First-principles data

Sn4Te3S [Pm-3m]; PET-OMat-S (machine-learned potential) (remark: doubtful: the cell and its end members may not have kept one structure); alloy formation enthalpy from the Fm-3m parent compounds SnTe and SnS: 57.77 meV per atom
cubic Sn4TeS3 [Pm-3m, No. 221]; r2SCAN meta-GGA (remark: doubtful: the cell and its end members may not have kept one structure); alloy formation enthalpy from the Fm-3m parent compounds SnTe and SnS: 73.41 meV per atom